Formula & Space group & Theory & Result \\
\hline
ordered Na0.5Li1.5Te & Pmn2_1, no. 31 & HSE & calculated least direct gap 3.35 eV \\
YRhTe (yttrium rhodium telluride) & Pnma, no. 62 & GGA-PBE & net moment 0.00 μB per atom \\